Simulation summary

DFT-r2SCAN gives a Zn atom (bonded to 5 O; 3.34 Å from the defect) at interstitial H (charge -1; as H on metal; nearest metals Zn at 1.6 Å, Zn at 1.7 Å, Ga at 2.3 Å, Zn at 2.8 Å and In at 3.1 Å) in amorphous In-Ga-Zn oxide (In:Ga:Zn = 1:3:6) (remark: not checked against measurements; a learned potential made the glass; usually not the lowest form at this charge; without the cell's charged background, about 0.2 eV higher per unit of positive charge; with the core hole its sign may differ) an initial-state Zn 1s core-level shift (CLS) from the mean Zn binding energy in the defect-free film of -0.08 eV and a Zn 1s binding energy shift in the initial-state approximation, relative to the same atom without the defect of -0.18 eV. DFT-r2SCAN predicts that a Zn atom (bonded to 4 O; 3.66 Å from the defect) at an O vacancy holding one H (charge -1; as H on metal; the missing O was bonded to 1 In and 2 Zn; nearest metals Zn at 1.9 Å, Zn at 2.2 Å, In at 2.4 Å, In at 2.8 Å and Zn at 3.1 Å) in amorphous In-Ga-Zn oxide (In:Ga:Zn = 2:1:3) (remark: not checked against measurements; a learned potential made the glass; it may ionize in a larger cell; metals trap two of the electrons, and in HSE06 such forms are almost never as stable as charge +1; without the cell's charged background, about 0.2 eV higher per unit of positive charge; with the core hole its sign may differ) has an initial-state Zn 1s core-level shift (CLS) from the mean Zn binding energy in the defect-free film of 0.11 eV and a Zn 1s binding energy shift in the initial-state approximation, relative to the same atom without the defect of 0.15 eV.